Calculated properties

* O/Ru(0001) at θ = 1/4 ML, hcp hollow sites, (2×2), band of the symmetric N-C stretch of CH3 bonded to N (one mode per cell) at the reacting site after the step SiMe3(NMe2) → SiMe3* + NMe2*, in-plane cell area of 1.0 nm²: rev-vdW-DF2 (remark: not checked against measurements; the product may have lower forms) infrared intensity per cell for polarization perpendicular to the surface 6.6 km/mol
* dissociation of adsorbed MoCl4 into adsorbed MoCl3 and Cl on I-covered, Si-terminated tetragonal MoSi2(112) (5.6 I nm⁻²), in-plane cell area 1.24 nm²: harmonic transition-state theory on RPBE//rev-vdW-DF2 (remark: the barrier may be too high, as the path starts above the reactants' lowest state; the saddle has no imaginary mode on a rigid slab; the surface itself rearranges; the layer rearranges into a higher form than its reference, and a lower one may exist; the search may have missed a lower arrangement of the layer; may be too fast, as any rise to the separated fragments isn't counted) log₁₀ of the reaction probability per gas-surface collision at 300 °C, without blocking by the layer -35.0
* amorphous ternary oxide containing gallium and zinc in a mole ratio of 1 to 2, O atom (bonded to 1 Ga and 3 Zn; 3.21 Å from the defect) at an O vacancy holding one H (charge +1; as H on metal; the missing O was bonded to 1 Ga and 2 Zn; nearest metals Ga at 1.8 Å, Zn at 1.9 Å, Zn at 2.4 Å, Zn at 3.3 Å and Zn at 3.4 Å): HSE06 on r²SCAN geometries (remark: such values missed their lab check; a learned potential made the glass) ¹⁷O quadrupole coupling C_Q (eQV_zz/h) -2.17 MHz
* amorphous ternary oxide containing gallium and zinc in a mole ratio of 5 to 1, O atom (bonded to 2 Ga and 1 Zn; 3.19 Å from the defect) at an O vacancy with one H 2.9 Å away (charge -1; as H on metal; the missing O was bonded to 3 Ga; the metals nearest to the vacant site are Ga at 1.5 Å, Ga at 1.6 Å, Ga at 2.1 Å, Ga at 3.1 Å and Ga at 3.5 Å): r2SCAN meta-GGA (remark: such values missed their lab check; a learned potential made the glass; metals trap two of the electrons) ¹⁷O quadrupole coupling C_Q (eQV_zz/h) 4.71 MHz, quadrupole asymmetry parameter η 0.76
* thermally driven ALD of Ni on Ni(111) with nickel 2,4-pentanedionate, Ni(C5H7O2)2, followed by N2O, doses: 10 Pa for 2 s then 100 Pa for 10 s, with 5 s purges, acac: acetylacetonate: a mean-field microkinetic model on r²SCAN+rVV10//rev-vdW-DF2 (worse than guessing on published processes) (remark: this model missed its lab check; the model has no sink for the precursor's carbon, so any that stays limits growth; no sign that the precursor is stable) ALD window upper limit (scan range 50–400 °C) 400 °C
* amorphous indium gallium zinc oxide with an atomic ratio of In:Ga:Zn = 5:1:6, O atom (neighbours Zn at 2.02 Å (which has 4 O), Ga at 2.07 Å (5 O), Zn at 2.10 Å (4 O), In at 2.21 Å (5 O); 3.83 Å from the defect) at an O vacancy (charge +2; the missing O was bonded to 4 Zn; nearest metals Zn at 2.0 Å, Zn at 2.1 Å, Zn at 2.1 Å, Zn at 2.3 Å and Ga at 3.3 Å), 1 eV broadening applied, energy calibrant: measured ZnO peak: r²SCAN with a full core hole (remark: not checked against measurements; a learned potential made the glass) O K-edge absorption intensity at the top of peak 1 of 4 (as a cross section) 0.67 Mb, peak absorption cross section at the oxygen K edge (2nd peak out of 4) 0.83 Mb, σ_abs at the 3rd of 4 O K-edge peaks 0.73 Mb, O K-edge absorption cross section at the 4th of 4 peaks 0.74 Mb
* SiH2I adsorbed on Ni/Si-terminated NiSi(111) precovered with 6.9 Cl per nm², 1.16 nm² cell: rev-vdW-DF2 net adsorbate charge (Bader partitioning of the electron density) 0.12 e, change in work function due to adsorption -0.14 eV, wavenumber of the stiffest harmonic adsorbate mode 2177 1/cm
* [Ba(C6H6O7)(H2O)8](aq), distorted bicapped square antiprismatic, singlet, ligand bound by 1 alcohol OH and 1 carboxyl O, protonated at carboxyl O and coordinated alcohol O; ligand, in any protonation state: citrate: ωB97M-V/SMD//B3LYP-D4 with no outer waters Wiberg bond order of the Ba–O(carboxyl) bond 0.04, Wiberg bond order from barium to the ligand's alcohol OH 0.03, highest WBI among the Ba–H2O bonds 0.04
* reaction AlH3(N(CH3)3)* → AlH2(N(CH3)3)* + H* on Al-terminated Al3Ti(110) precovered with 15.0 F per nm², in-plane cell area 1.4 nm²: harmonic transition-state theory on RPBE//rev-vdW-DF2 (remark: the layer has a lower arrangement that the search missed; the barrier may be far too high, as the path may not begin at the reactant's lowest pose; the surface itself rearranges; counts from the reactant's rearranged layer; the top may be too high, as its layer is in a higher form than the reactant's; may include a further rebuilding of the surface; any barrier to entering the layer is left out; may be too fast, as any rise to the separated fragments isn't counted) log₁₀ of the reaction probability per gas-surface collision at 300 °C, without blocking by the layer -17.3
* aqueous conversion of [Ga(CH2N5)(CH3N5)(OH)2(H2O)] (trigonal bipyramidal, singlet, ligand bound by 2 ring N, protonated at ring N) to [Ga(CH2N5)(CH3N5)(OH)2] (tetrahedral, singlet, ligand bound by 2 ring N, protonated at ring N), balanced by liquid water; ligand, in any protonation state: 5-aminotetrazolate: r²SCAN-D4/SMD//B3LYP-D4 with no outer waters (remark: not checked against measurements) change in standard Gibbs free energy at 25 °C -6.1 kJ/mol
* fluorine interstitial defect in a-Ga-Zn-O, Ga/Zn = 1/1, site where it relaxes to a fluoride ion in the -1 charge state, d(F–Zn) = 2.07, 2.11, 2.27 Å, E_F = E_C, μ_F = ½E(F2): DD-PBE0 (remark: a learned potential made the glass; not checked against measurements; one site in one model) energy of formation for charge state -1 -4.13 eV
* Zn2SnO4 [P4122], interstitial Pd: r²SCAN with HSE06 band edges (remark: a lower state may be missing; less sure for a partly filled d or f shell; an unsure finite-size correction; the host's gap may be too narrow) (4+/3+) defect level above the top of the valence band 0.80 eV, (4+/3+) defect level below the bottom of the conduction band 2.47 eV, (3+/2+) defect level above the top of the valence band 1.38 eV, (3+/2+) defect level below the bottom of the conduction band 1.89 eV